Simulation summary

[r2SCAN+rVV10] BiSnIn₂ (Pmmn): plasma energy ħω_p = 7.14 eV, rms band velocity at the Fermi level = 11.6 ×10⁵ m/s, λ × ρ0 = 11.8 ×10⁻¹⁶ Ω m², minimum unscreened plasma frequency = 5.92 eV, Drude plasma energy (maximum over directions) = 8.25 eV, ρ0λ along the best axis = 9.14 ×10⁻¹⁶ Ω m²
[DFT (r2SCAN)] Rh₆SrSbAs₃ (P6̄m2): plasma energy ħω_p = 2.84 eV, rms band velocity at the Fermi level = 3.20 ×10⁵ m/s, λ × ρ0 = 21.1 ×10⁻¹⁶ Ω m², minimum unscreened plasma frequency = 2.79 eV, Drude plasma energy (maximum over directions) = 2.94 eV, ρ0λ along the best axis = 19.6 ×10⁻¹⁶ Ω m²